First-principles data

monoclinic ZrO2 [P21/c], Y on Zr's site next to interstitial H, charge -1, spin 1/2, about C1 symmetry, nucleus: Zr with 7 O at 2.08 to 2.26 Å, 3.24 Å from the atom with the most spin
functional: PBEsol on HSE06 geometries
remark: hardly checked against measurements for such a metal; this charge is never the stable one; the orbital term is left out, and may be large; the isotropic part lacks core polarization
anisotropic component (A∥ − A_iso)/2 of the ⁹¹Zr hyperfine tensor: -5.94 MHz